Simulation summary

Q: What does DFT (PBEsol) give for Cr at the Ga position (Cr_Ga) in GaP (q = -1, spin state 2S = 4) (remark: rough, as its electronic state depends on the k-points)?
A: The d(Cr–P) for the 3 closest P atoms is 2.33 Å and the d(Cr–P) for the 4th nearest P atom is 2.35 Å.

Q: What does PBEsol on r2SCAN geometries give for Pd at the Si position (Pd_Si) in NiSi₂ (#225) (remark: not checked against measurements; may not be converged with the cell's size)?
A: The solution energy of Pd relative to bulk Pd and bulk Si is -0.91 eV.

Q: What does RPBE give for a single Co adatom on Ru(0001) with 0.25 ML Mo substituted into the top layer (remark: the same calculation in r2SCAN+rVV10 missed its lab check on metal adatoms; the added element's arrangement is assumed)?
A: The adsorption energy relative to the free atom (negative = bound) is -3.643 eV.

Q: What does r2SCAN ΔSCF on r2SCAN+rVV10 geometries give for an O atom (in OH; bonded to H, and to 2 Ga of the surface) of the adsorbed product of the step H2O → OH* + H* (H2O dissociates at a bond to H) on bare (010)-oriented β-Ga₂O₃ surface (adsorbate coverage of 0.73 per nm²) (remark: its lab check passed, but had no case like this; the surface is metastable, as it has a lower form; the product may have lower forms)?
A: The O 1s binding energy (referenced to the vacuum level of the adsorbate-free surface, calibrated to one measured line) is 538.30 eV, the XPS chemical shift of O 1s from the substrate component is 1.96 eV, the initial-state contribution to the substrate-referenced oxygen 1s binding-energy shift is 1.16 eV and the O 1s XPS shift due to final-state effects, measured from the substrate's own peak is 0.80 eV.

Q: What does r2SCAN+rVV10 with HSE06 band edges give for an Ar interstitial defect (Arᵢ) in antimonselite (Sb₂Se₃) (remark: the carriers may be the host's own; a lower state may be missing; the guest may have taken a host atom's site; a further charge may be stable)?
A: The most positive stable charge state is 2 e.

Task: estimate the harmonic transition-state theory on RPBE//rev-vdW-DF2 result for the reaction Rh(C2H4)2(acac)* → Rh(C2H4)(acac)* + C2H4* on Rh(111) precovered with 7.6 CO per nm² (1.57 nm² cell, acac: acetylacetonate) (remark: the barrier may be far too high, as the path may not begin at the reactant's lowest pose; a lower path may have been missed; no saddle was found on the path; may be too fast, as any rise to the separated fragments isn't counted; the reactant is unbound in this method, so this means little).
Answer: log10(k_1/s⁻¹), forward step, T = 200 °C 13.0, log10(k_1/s⁻¹), forward step, T = 300 °C 13.1 and log10(k_1/s⁻¹), forward step, T = 400 °C 13.1

Q: What does PBEsol on r2SCAN geometries give for an extra Zr atom in amorphous TaB2 (relaxed from the largest voids, mean over sites) (remark: not checked against measurements; a learned potential made the glass)?
A: The solution energy relative to bulk Zr is -0.85 eV.

Q: What does rev-vdW-DF2 give for the reaction CH3* → CH2* + H* on Si-terminated IrSi(011) (axes b < a < c) precovered with 8.9 CH3 per nm² (supercell area of 1.57 nm²) (remark: the layer has a lower arrangement that the search missed)?
A: The C–H distance in the transition state, breaking bond is 1.68 Å, the rigid-slab imaginary frequency at the first-order saddle point, given as a positive number is 561 cm⁻¹, the Q_ads^TS (Bader, net) is -0.19 e and the ZPVE correction to the forward barrier height is -0.12 eV.

Task: estimate the optB88-vdW//rev-vdW-DF2 result for SiH₂I₂(ad) → SiHI₂(ad) + H(ad) on Co/Si-terminated CoSi(100) precovered with CH₂CHCH₂ at 3.4 × 10¹⁴ cm⁻² (supercell area of 1.17 nm²) (remark: the same calculation in rev-vdW-DF2 missed its lab check on clean surfaces' barriers; the layer rearranges into a higher form than its reference, and a lower one may exist; the clean surface's value is doubtful).
Answer: transition-state destabilisation relative to the clean surface, both energies referenced to the gas (positive = less stable) 0.42 eV

Task: estimate the r2SCAN with HSE06 band edges result for Y at the In position (Y_In) in ordered In₀.₂₅Al₀.₇₅As (#215) (ordered phase of the alloy).
Answer: sole stable charge state 0.00 e

Q: What does r2SCAN+rVV10 on rev-vdW-DF2 geometries give for an ordered monolayer of the thiol C7H8S (R-SH → RS* + ½ H2, R = benzyl) on clean platinum (111) surface (remark: not checked against measurements; a small difference, which magnifies errors)?
A: The differential reaction energy per molecule from 3.75 to 4.28 molecules/nm² (negative = favorable) is -1.8 eV and the differential reaction energy per molecule from 4.28 to 5.00 molecules/nm² (negative = favorable) is -1.6 eV.

Task: estimate the B3LYP-D4/C-PCM result for the intermediate in the aqueous cleavage of the Si-H bond of SiH2(SiH3)-H (a cluster model of silicon) by OH⁻ with N(CH3)4⁺ (3 further explicit waters, etchant at 1 mol/L, its parts already together, associative path; at this point: adduct).
Answer: Si-H bond distance (bond to the leaving group) 1.585 Å, new-bond length d(Si–O) 1.908 Å and angle between the newly bound group and the leaving group at the reaction center 177 degrees

Q: What does binary-encounter-Bethe (BEB) theory on G0W0 levels//ωB97X-D3(BJ) give for gaseous InF3(NCMe) (name: (acetonitrile)trifluoroindium) (remark: this method missed its lab check)?
A: The total electron-impact ionization cross section at the peak is 13.6 Å².

Task: estimate the HSE06-D3(BJ)//r2SCAN+rVV10 result for the reaction ZnEt2 → ZnEt* + Et* (dissociative adsorption) on bare a-InGaZnO₄ (cell area 1.16 nm²) (remark: not checked against measurements; one patch of a glass that a learned potential made).
Answer: pre-reaction adsorption energy (negative = energetically favorable) -1.66 eV, ΔE from reactants at infinite separation to product -2.04 eV and reaction energy from separated reactants to product at the most stable site found -2.60 eV

Q: What does r2SCAN meta-GGA give for GaAs(111) surface (#216) (step-cut slab, t = 19.6 Å, 2D cell parameters 8.02 Å, 8.02 Å and 60°) (remark: may depend on the slab's thickness; may be a surface state)?
A: The depth of the highest occupied level below the vacuum level, smaller of 2 distinct values is 4.45 eV and the ionization potential, higher of its 2 distinct values is 4.81 eV.

Task: estimate the PBE0-D3(BJ)//ωB97X-D3(BJ) result for the gas-phase oxidative addition CuCp + SiH2Cl2 → CuH(SiHCl2)Cp (remark: the same calculation in ωB97M-V missed its lab check on activation energies; part of the path wasn't followed, so the barrier may be higher).
Answer: H(TS) − H(reactants) at 298 K, triplet path, reactants at infinite separation 138.1 kJ/mol

Task: estimate the r2SCAN meta-GGA result for an ordered alloy formed by replacing 1 out of every 16 Mo atoms with Ga in Mo (#229) (Mo₁₅Ga cell in Pm-3m, no net charge, uniaxial-stress tension in [100], other stress components zero) (remark: not checked against measurements; earlier instabilities weren't tested).
Answer: ideal tensile strength (first maximum of the true stress) 25.7 GPa, engineering tensile strain at peak stress 12.5 % and change in ideal tensile strength relative to the pure host -18.4 %

Q: What does r2SCAN ΔSCF on r2SCAN+rVV10 geometries give for an O atom (in a molecule with no bond to the surface; bonded to C and Si; accepting 2 H bonds from O) of intact adsorbed SiMe3(OMe) on α-Al₂O₃ (0001) (hydroxylated, bridging OH: 15.3 nm⁻²) (adsorbate coverage of 0.73 per nm²) (remark: its lab check passed, but had no case like this)?
A: The O 1s binding energy (referenced to the vacuum level of the adsorbate-free surface, calibrated to one measured line) is 537.01 eV, the XPS chemical shift of O 1s from the substrate component is 2.77 eV, the initial-state contribution to the substrate-referenced oxygen 1s binding-energy shift is 2.16 eV and the O 1s XPS shift due to final-state effects, measured from the substrate's own peak is 0.61 eV.

Q: What does HSE06 on r2SCAN geometries give for an In atom (neighbours O at 2.05, 2.11, 2.18, 2.20, 2.26 and 2.58 Å; nearest metal Ga at 3.11 Å; 2.55 Å from the defect) at interstitial H (charge +1; as a hydroxyl; nearest metals In at 2.5 Å, In at 2.6 Å, Ga at 2.6 Å, In at 3.0 Å and In at 3.3 Å) in amorphous In-Ga oxide (In:Ga = 2:1) (remark: such values missed their lab check, which had only other elements; a learned potential made the glass)?
A: The ¹¹⁵In nuclear quadrupole coupling constant (C_Q) is 132 MHz and the η_Q is 0.59.

Q: What does LDA on r2SCAN+rVV10 geometries give for a slab model of the antipolar orthorhombic Pbca HfO₂ (100) surface (free-standing, 6 cation layers) (indexed using lattice parameters 10.0, 5.2 and 5.0 Å, applied biaxial strain of -1.5%, nothing adsorbed) (remark: not checked against measurements; it may have no barrier to the lower form; only metastable)?
A: The γ_surf (mean of both faces, relative to the equally strained crystal) is 2.4 J/m², the relative energy (unstrained monoclinic P21/c bulk taken as zero) is 653.9 meV per cation and the unsigned vacuum potential jump ΔV_vac between opposite faces is 0.35 eV.

Q: What does G0W0@ωB97X-D3(BJ)//ωB97X-D3(BJ) give for gaseous GaCpCl2 (name: dichloro(cyclopentadienyl)gallium) (remark: not checked against measurements)?
A: The IE of occupied level 2, numbered from the top with degenerate levels merged is 11.5 eV, the IE of occupied level 3, numbered from the top with degenerate levels merged is 11.7 eV, the IE of occupied level 4, numbered from the top with degenerate levels merged is 12.2 eV, the IE of occupied level 5, numbered from the top with degenerate levels merged is 12.8 eV, the IE of occupied level 6, numbered from the top with degenerate levels merged is 13.4 eV and the IE of occupied level 7, numbered from the top with degenerate levels merged is 13.7 eV.

Task: estimate the r2SCAN ΔSCF result for a complex of Si at the La position and a H interstitial defect (Si_La–Hᵢ) in A-La₂O₃ (charge -2, atom: O with 3 La at 2.28 to 2.33 Å, 3.5 Å from the defect) (remark: such values missed their lab check).
Answer: O 1s core-level shift relative to the same site in the perfect crystal -0.61 eV, O 1s XPS chemical shift vs. the mean of all oxygen sites in the defect-free crystal -0.48 eV, initial-state component of the oxygen 1s XPS chemical shift, referenced to the same crystallographic site in the defect-free host -0.52 eV and screening contribution to the O 1s binding-energy shift with respect to the corresponding site in the pristine crystal -0.09 eV

Task: estimate the r2SCAN with half a core hole result for an O atom (neighbours Ga at 1.87 Å (which has 4 O), Ga at 1.96 Å (5 O), Ga at 2.00 Å (4 O), Ga at 2.25 Å (5 O); 2.92 Å from the defect) at an O vacancy (charge +2; the missing O was bonded to 3 Ga; nearest metals Ga at 2.3 Å, Ga at 2.3 Å, Ga at 2.9 Å, Ga at 3.0 Å and Zn at 3.3 Å) in amorphous Ga-Zn-O with Ga:Zn = 5:1 (1 eV broadening, energies calibrated against the measured ZnO peak) (remark: not checked against measurements; a learned potential made the glass; includes a lasting rearrangement of the glass).
Answer: X-ray absorption cross-section σ at O K-edge peak 1 of 2 1.23 Mb and cross section at the 2nd of 2 maxima in the O K-edge NEXAFS 0.98 Mb

Task: estimate the r2SCAN+rVV10//rev-vdW-DF2 result for I loss from SiH₂I₂* to give SiH₂I* and I* on the Si-terminated (101̄2) facet of NbSi₂ already carrying 13.7 Si adatoms per nm² (supercell area of 1.53 nm²) (remark: the same calculation in rev-vdW-DF2 missed its lab check on clean surfaces' barriers; the layer has a lower arrangement that the search missed; it binds differently on the clean surface).
Answer: transition-state destabilisation relative to the clean surface, both energies referenced to the gas (positive = less stable) 1.23 eV